{"formula": "Ta3B2", "sg": "P4/mbm", "xc": "RPBE", "remark": "not checked against measurements", "square of the intraband plasma energy along the a axis [eV²]": 17.3, "squared Drude plasma frequency (ħω_p)² along c [eV²]": 28.4}
{"formula": "reaction Si(OH)3-OSn(OH)3 + H3PO4 (aqueous Si–O cleavage, Sn silicate cluster model)", "case": "with 3 extra explicit water molecules and 1 M etchant, via an associative route", "xc": "r2SCAN-D4/SMD//B3LYP-D4", "remark": "this method missed its lab check; includes the metal's uptake of water; the metal may hold too few waters; forms with a further bridge, which can be much lower, were left out", "G(INT4, adduct) − G(separated reactants) at 25 °C [kJ/mol]": 1.1, "Gibbs free energy change from the separated reactants to the product complex at 25 °C [kJ/mol]": -50.2}